First-principles data

At the r²SCAN + spin-orbit coupling level, ZrVP2O8 (C2/m, monoclinic) shows a magnetocrystalline anisotropy constant of 0.015 MJ/m³ and an E_MCA of 0.014 meV per magnetic atom.
At the r²SCAN + spin-orbit coupling level, the sodium vanadium selenide Na4VSe4 (P42/nmc, tetragonal) shows a magnetocrystalline anisotropy constant of 0.035 MJ/m³ and an E_MCA of 0.049 meV per magnetic atom.
At the r²SCAN + spin-orbit coupling level, Nb6MoFe (I4/mmm) shows a magnetocrystalline anisotropy constant of 0.018 MJ/m³ and an E_MCA of 0.015 meV per magnetic atom.
At the r²SCAN + spin-orbit coupling level, the manganese cobalt gallium silicide Mn4Co8GaSi3 (R-3m, rhombohedral) shows a magnetocrystalline anisotropy constant of -0.0031 MJ/m³ and an E_MCA of -0.0003 meV per magnetic atom.
According to r²SCAN + spin-orbit coupling, the Ba-Co-Ga compound BaCoGa (P4/nmm, tetragonal) has a magnetocrystalline anisotropy constant of -0.18 MJ/m³, an E_MCA of -0.097 meV per magnetic atom and a spin magnetization μ₀M of 0.05 T.
According to r²SCAN + spin-orbit coupling, the Ni-Zn-In compound Ni6ZnIn (P4/mmm, tetragonal) has a magnetocrystalline anisotropy constant of 0.090 MJ/m³, an E_MCA of 0.0088 meV per magnetic atom, a μ₀H_K of 0.75 T, a magnetic hardness parameter of 1.12 and a BH_max limit of 18 kJ/m³.
At the r²SCAN + spin-orbit coupling level, Fe2PdPt4Cu (P4mm) shows a magnetocrystalline anisotropy constant of 5.42 MJ/m³, an E_MCA of 1.9 meV per magnetic atom, a μ₀H_K of 17 T, a magnetic hardness parameter of 3.24 and a BH_max limit of 129 kJ/m³.
At the r²SCAN + spin-orbit coupling level, the scandium cobalt germanide Sc2Co2Ge (C2/c, monoclinic) shows a magnetocrystalline anisotropy constant of 0.13 MJ/m³ and an E_MCA of 0.031 meV per magnetic atom.
At the r²SCAN + spin-orbit coupling level, the Mn-Ni-Rh compound MnNi4Rh (C2/m, monoclinic) shows a magnetocrystalline anisotropy constant of 0.087 MJ/m³, an E_MCA of 0.0076 meV per magnetic atom, a μ₀H_K of 0.18 T, a magnetic hardness parameter of 0.27 and a BH_max limit of 148 kJ/m³.
According to r²SCAN + spin-orbit coupling, the barium gadolinium platinum oxide BaGd2PtO5 (P4/mbm, tetragonal) has a magnetocrystalline anisotropy constant of 0.13 MJ/m³ and an E_MCA of 0.053 meV per magnetic atom.
According to r²SCAN + spin-orbit coupling, the Zr-Fe-Ru compound Zr2FeRu (P4/mmm, tetragonal) has a magnetocrystalline anisotropy constant of -0.17 MJ/m³ and an E_MCA of -0.070 meV per magnetic atom.
According to r²SCAN + spin-orbit coupling, the Hf-Mn-Ni compound Hf5Mn4Ni (P4/mmm, tetragonal) has a magnetocrystalline anisotropy constant of 7.19 MJ/m³ and an E_MCA of 3.7 meV per magnetic atom.
According to r²SCAN + spin-orbit coupling, the Mn-Cu-Al compound MnCuAl (P4/nmm, tetragonal) has a magnetocrystalline anisotropy constant of -0.18 MJ/m³ and an E_MCA of -0.044 meV per magnetic atom.
At the r²SCAN + spin-orbit coupling level, the Mo-Ni-Pt compound MoNiPt6 (P4/mmm, tetragonal) shows a magnetocrystalline anisotropy constant of 0.23 MJ/m³ and an E_MCA of 0.17 meV per magnetic atom.
According to r²SCAN + spin-orbit coupling, the iron nickel arsenide FeNi5As (P4/mmm, tetragonal) has a magnetocrystalline anisotropy constant of -0.69 MJ/m³ and an E_MCA of -0.18 meV per magnetic atom.
At the r²SCAN + spin-orbit coupling level, the lanthanum iron nitride La2FeN2 (I4/mmm, tetragonal) shows a magnetocrystalline anisotropy constant of 0.13 MJ/m³ and an E_MCA of 0.071 meV per magnetic atom.
At the r²SCAN + spin-orbit coupling level, the Ni-Pd-Ga compound Ni5PdGa2 (Pbam, orthorhombic) shows a magnetocrystalline anisotropy constant of 0.014 MJ/m³ and an E_MCA of 0.0016 meV per magnetic atom.
According to r²SCAN + spin-orbit coupling, the manganese vanadium sulfide MnVS4 (P2/m, monoclinic) has a magnetocrystalline anisotropy constant of 0.0020 MJ/m³ and an E_MCA of 0.0007 meV per magnetic atom.
According to r²SCAN + spin-orbit coupling, the Cr-Ni-Ir compound CrNi2Ir2 (Immm, orthorhombic) has a magnetocrystalline anisotropy constant of 4.30 MJ/m³ and an E_MCA of 1.7 meV per magnetic atom.
At the r²SCAN + spin-orbit coupling level, MgZrCo (Cmcm) shows a magnetocrystalline anisotropy constant of 0.050 MJ/m³ and an E_MCA of 0.017 meV per magnetic atom.
At the r²SCAN + spin-orbit coupling level, the manganese rhodium arsenide MnRhAs2 (Pmn21, orthorhombic) shows a magnetocrystalline anisotropy constant of 0.29 MJ/m³, an E_MCA of 0.12 meV per magnetic atom, a μ₀H_K of 1.2 T, a magnetic hardness parameter of 0.98 and a BH_max limit of 76 kJ/m³.
According to r²SCAN + spin-orbit coupling, VPt3 (Pmmn) has a magnetocrystalline anisotropy constant of 3.92 MJ/m³ and an E_MCA of 1.4 meV per magnetic atom.
At the r²SCAN + spin-orbit coupling level, the Y-Mg-Fe compound Y2Mg3Fe2 (Cmmm, orthorhombic) shows a magnetocrystalline anisotropy constant of 0.24 MJ/m³ and an E_MCA of 0.12 meV per magnetic atom.
According to r²SCAN + spin-orbit coupling, the Co-Ni-Rh compound CoNi3Rh3 (P63/m, hexagonal) has a magnetocrystalline anisotropy constant of 0.25 MJ/m³, an E_MCA of 0.033 meV per magnetic atom, a μ₀H_K of 0.58 T, a magnetic hardness parameter of 0.52 and a BH_max limit of 232 kJ/m³.